DFT results

HfTa₄WAs₆ (space group P3m1, no. 156), (10-11) facet
functional: DFT (r2SCAN)
specific surface energy: 1.34 J m⁻²

CsCu₃O₂ (space group P-3m1, no. 164), (0001) facet
functional: r2SCAN+U
remark: may be polar
specific surface energy: 0.73 J m⁻²

MgCl₂ (space group Fd-3m, no. 227), (210) facet
functional: DFT (r2SCAN)
specific surface energy: 0.38 J m⁻²

LiAl₃ (space group R-3m, no. 166), (10-14) facet
functional: DFT (PBEsol)
specific surface energy: 0.75 J m⁻²

Ho₂O₂(SO₄) (space group C2/c, no. 15), (101) facet
functional: DFT (r2SCAN)
specific surface energy: 0.84 J m⁻²

alpha-B₂O₃, (10-10) facet
functional: DFT (r2SCAN)
specific surface energy: 0.63 J m⁻²
expt.: B2O3 (phase not stated): mean surface energy = 0.096 J/m² (solid)

Ba₂Si₃O₆(TeO₃)₂ (space group P2₁3, no. 198), (100) facet
functional: DFT (r2SCAN)
specific surface energy: 0.74 J m⁻²

Li₂Ag₄Te₃ (space group P2/c, no. 13), (100) facet
functional: r2SCAN+D4
specific surface energy: 0.29 J m⁻²

Fe8Co3Ga (space group P4/mmm), (113) surface
functional: DFT (r2SCAN)
specific surface energy: 2.42 J m⁻²

Ca₃AgHgN₃ (space group I4mm, no. 107), (110) facet
functional: r2SCAN+rVV10
specific surface energy: 0.83 J m⁻²

Li₂AgAu (space group Fm-3m, no. 225), (221) facet
functional: DFT (PBEsol)
specific surface energy: 0.89 J m⁻²

CuPd₃O₄ (space group Pmna, no. 53), (021) facet
functional: r2SCAN+rVV10
remark: may be polar
specific surface energy: 1.74 J m⁻²

ZrNb9 (space group P4/m), (001) surface
functional: DFT (r2SCAN)
specific surface energy: 2.28 J m⁻²

Ta₂OsAl₃ (space group P6₃/mmc, no. 194), (11-20) facet
functional: DFT (PBEsol)
specific surface energy: 2.27 J m⁻²

WRe₈Ir (space group Amm2, no. 38), (001) facet
functional: DFT (r2SCAN)
specific surface energy: 3.10 J m⁻²

NaLi₂BaYCd₂Sb₄ (space group P2₁/m, no. 11), (001) facet
functional: DFT (r2SCAN)
specific surface energy: 0.42 J m⁻²

SiSe₂ (space group I-42d, no. 122), (100) facet
functional: r2SCAN+rVV10
specific surface energy: 0.81 J m⁻²

Cs₂ZnSnS₄ (space group C2/c, no. 15), (021) facet
functional: r2SCAN+rVV10
specific surface energy: 0.38 J m⁻²

Lu3HfPt4Sn4 (space group P-43m), (100) surface
functional: DFT (r2SCAN)
specific surface energy: 1.45 J m⁻²

BeGaAlO₄ (space group Pnma, no. 62), (100) facet
functional: DFT (r2SCAN)
specific surface energy: 1.78 J m⁻²

BaLaTi₂O₅N (space group P1, no. 1), (1-10) facet
functional: DFT (r2SCAN)
specific surface energy: 1.10 J m⁻²

Bi2Te3 (space group Fddd), (131) surface
functional: DFT (r2SCAN)
specific surface energy: 0.19 J m⁻²

Mg2Ir3Sb (space group P-3m1), (11-20) surface
functional: DFT (r2SCAN)
specific surface energy: 1.39 J m⁻²

SnPo (space group Fm-3m, no. 225), (210) facet
functional: r2SCAN+rVV10
specific surface energy: 0.38 J m⁻²

Ta₃SeS₈ (space group P2₁/m, no. 11), (001) facet
functional: r2SCAN+rVV10
specific surface energy: 0.23 J m⁻²

Sr₆CaBi₂F₁₀ (space group I4/mmm, no. 139), (107) facet
functional: DFT (r2SCAN)
specific surface energy: 0.53 J m⁻²

AlSb3 (space group P3m1), (0001) surface
functional: r2SCAN+rVV10
remark: may be polar
specific surface energy: 0.49 J m⁻²

XeF₂ (space group I4/mmm, no. 139), (100) facet
functional: r2SCAN+rVV10
specific surface energy: 0.19 J m⁻²

Mn₅FeAs₄ (space group P-4m2, no. 115), (100) facet
functional: DFT (r2SCAN)
specific surface energy: 0.79 J m⁻²

In3Al2BiSb4 (space group R3m), (0001) surface
functional: r2SCAN+rVV10
remark: may be polar
specific surface energy: 0.65 J m⁻²

ZnIn6As4Se4 (space group F-43m), (210) surface
functional: r2SCAN+rVV10
remark: may be polar
specific surface energy: 0.83 J m⁻²

V2Mo2O11 (space group P-1), (010) surface
functional: r2SCAN+U
specific surface energy: 0.17 J m⁻²